First-principles data

| compound | symmetry | case | method | remark | result |
|---|---|---|---|---|---|
| L12 NbRh3 | - | - | r²SCAN-L | - | computed band-gap energy 0.00 eV |
| MgCdSn2SbAs3 | Cm | - | MS1 | doubtful: it includes the strain energy of another functional's geometry | E_f -0.18 eV per atom |
| Al3BP3Sb | P3m1 | - | HSE06 | without LO-TO splitting | maximum zone-center phonon frequency (no LO-TO splitting) 570 cm-1 |
| Fe3CoSn8 | P422 | - | BLYP | not the ground state | electronic DOS in a window of about ±0.4 eV centered on the Fermi energy 0.723 states/eV per atom; spin polarization near the Fermi level -33.16 %; largest local spin magnetic moment μ_spin 1.856 μB |
| Hf2ZrAgN | P4/mmm | - | PET-OMat-S (machine-learned potential) | - | E_f -0.77 eV per atom |
| NaSr2AcTe2Se2 | P2/m | [010] axis strained uniaxially by +1% | PBEsol | doubtful | average high-frequency dielectric constant 6.115; long-wavelength index of refraction (isotropic average) 2.473 |
| Pb3S2Se | Cmcm | - | PBEsol | - | E_f -0.43 eV per atom |
| TiRh5 | Cmmm | P = 10 GPa | PBEsol | - | mean atomic volume 13.2 Å³ per atom |